Calculated properties

revPBE+D3(BJ) predicts that the (0001) face of ilmenite magnesium metastannate (18.8-Å-thick slab) has an ionization potential of 6.29 eV.
PBE gives the (110) surface of AlSb (F-43m) (13.1 Å film) an ionization potential of 4.82 eV. As measured, it has an ionisation energy of 5.15 eV (single crystal, (110) face, photoelectric threshold).